Compound & Space group & System & Functional & Remark & Isotropic ³³S hyperfine constant [MHz] & ³³S axial hyperfine coupling constant b (where A∥ = a + 2b) [MHz] \\
\hline
IGZO & P2/m, #10 & S substituting for O, Ga and Zn ordered in rows, charge +1, spin 1/2, on the O site with 2 Ga and 2 Zn at a mean 2.03 Å, about Cs symmetry, nucleus: S with 2 Ga at 2.25 Å and 2 Zn at 2.27 to 2.46 Å, part of the defect and with the most spin & HSE06 & this charge is never the stable one; the isotropic part lacks core polarization & 31.3 & 62.8 \\
alpha-quartz silicon dioxide & P3$_2$21, #154 & S substituting for O, charge +1, spin 1/2, about C1 symmetry, nucleus: S with 2 Si at 2.17 to 2.18 Å, part of the defect and with the most spin & PBEsol on HSE06 geometries & the isotropic part lacks core polarization & 21.3 & 71.8 \\
silicon & - & substitutional S adjacent to an O interstitial defect, charge +1, spin 1/2, about C1 symmetry, nucleus: S with 3 Si at 2.26 to 2.36 Å, part of the defect, 2.93 Å from the atom with the most spin & r2SCAN on HSE06 geometries & the isotropic part lacks core polarization & 137 & 1.36 \\